Simulation summary

compound & symmetry & case & functional & remark & result \\
\hline
1T-silicon ditelluride & - & uniaxial [11-20] strain of -3% & DFT (LDA) & - & DOS within ~0.2 eV of EF 0.444 states/eV per atom; average Fermi velocity 5.569 10⁵ m/s \\
Nb3TiGe2Sn2 & P3m1, trigonal & - & DFT (LDA) & - & DOS within ~0.2 eV of EF 0.483 states/eV per atom \\
LaCuPb & P63mc, hexagonal & - & DFT (r2SCAN) & - & DOS within ~0.2 eV of EF 0.193 states/eV per atom \\
Ba2Ni2Sn & C2/c, monoclinic & - & HISS & - & DOS within ~0.2 eV of EF 0.559 states/eV per atom \\
Sn3CGe2 & Imm2, orthorhombic & under 6 GPa pressure & optB88-vdW & - & DOS within ~0.2 eV of EF 0.082 states/eV per atom \\
titanium(IV) selenide & R-3m, rhombohedral & +2.4% isotropic strain within the (0001) plane & SOGGA & doubtful: the average over energy may be far from the value at the Fermi level itself, and can even change the other way & DOS within ~0.2 eV of EF 0.312 states/eV per atom \\
Cd2SeTe & Pmmn & - & DFT (LDA) & - & DOS within ~0.2 eV of EF 0.377 states/eV per atom \\
Heusler HfCo2Sn & Fm-3m, cubic & - & DFT-PBEsol & doubtful & DOS within ~0.2 eV of EF 0.476 states/eV per atom; spin polarisation of the electronic states near the Fermi level -6.29 % \\
GdNiBi2 & P4/nmm, tetragonal & - & DFT-PBEsol & - & DOS within ~0.2 eV of EF 0.717 states/eV per atom; spin polarisation of the electronic states near the Fermi level -15.57 %; largest atomic spin magnetic moment 6.763 μB \\
ZnP2 & R3m & +1% biaxial strain in the (11-20) plane, other dimensions held & DFT (LDA) & - & DOS within ~0.2 eV of EF 0.329 states/eV per atom; average Fermi velocity 9.340 10⁵ m/s; strain energy 2.263 meV per atom; average in-plane stress (σxx + σyy)/2 (tensile > 0) 2.283 GPa \\
PdAgSn6 & R-3, rhombohedral & cell parameters taken from NiAgSn6 & DFT (r2SCAN) & - & DOS within ~0.2 eV of EF 0.407 states/eV per atom \\
SrNbAsO2 & P4/mmm & - & DFT-PBEsol & - & DOS within ~0.2 eV of EF 0.117 states/eV per atom \\